First-principles data

tetragonal Na2FeAlO4 [P41] was studied in r²SCAN+U, where its strain at the best match to sapphire(0001) that keeps its symmetry equals 0.10 %, its smallest cell that fits sapphire(0001) within 2% equals 59 Å², its strain at the best simple match to Si(001) that keeps its symmetry equals 0.1 % and its strain at the best simple match to sapphire(0001) equals 0.10 %.